DFT results

compound, space group, theory, result
Sc3NbPd12, "P4/mmm, No. 123", r2SCAN meta-GGA, unscreened Drude plasma energy 3.35 eV; minimum unscreened plasma energy over polarizations 2.95 eV; lowest plasmon excitation energy 9.07 eV; solar absorptance α_s (opaque) 44 %; fraction of daylight transmitted by a 10-nm-thick film 13 %; hyperbolic window width 0.00 eV
SrNiGe, "C2/m, No. 12", r2SCAN meta-GGA, elastic modulus c44 17.6 GPa; elastic modulus c55 26.4 GPa; elastic modulus c66 29.6 GPa; elastic modulus c15 2.0 GPa; elastic modulus c25 6.9 GPa; elastic modulus c35 0.7 GPa
LaMg6Cu2, "P4/mmm, No. 123", r2SCAN meta-GGA, reflectivity for light of wavelength 450 nm 77 %; reflectivity for light of wavelength 550 nm 79 %; reflectivity for light of wavelength 633 nm 76 %; reflectivity for light of wavelength 650 nm 76 %
ZrTa2Si, "Cmcm, No. 63", r2SCAN meta-GGA, "ε″ (interband, 3 eV) 14; ε″ (interband, 5 eV) 11"